Q: What does r²SCAN give for As on Si's site next to interstitial F in diamond cubic Si (space group Fd-3m) (net spin 0 μB at charge +2 and 1 μB at charge +1) (remark: one charge is never the lowest (negative U); the pair isn't bound at some charges)?
A: The mass-weighted displacement ΔQ between the charge states (+2/+1) is 1.50 amu^½ Å and the largest displacement of an atom between the charge states (+2/+1) is 0.18 Å.